Calculated properties

With r2SCAN on HSE06 geometries, we obtain for Te on Si's site next to a vacancy of Si in diamond cubic Si (Fd-3m) (charge -1, spin 1/2, about Cs symmetry, nucleus: Si with 4 Si at 2.36 Å, 4.01 Å from the atom with the most spin, mean of 2 alike) a spin density integrated over the atom's Voronoi cell of 0.018 electrons.

Calculations on silicon-site aluminum (Al$_\text{Si}$) in 4H-carborundum (No. 186) (4H polytype, charge 0, spin 1/2, on the hexagonal site of Si, about C1 symmetry, nucleus: C with 4 Si at 1.89 to 1.90 Å, 6.07 Å from the atom with the most spin) with DD-PBE0 on HSE06 geometries (remark: the cell is far too small for this state; sensitive to the k-mesh) yield a spin density integrated over the atom's Voronoi cell of 0.043 electrons.